When Ir2 Sn3 [P63/mmc, #194] is calculated with GGA-PBEsol, the E_form is -0.24 eV/atom.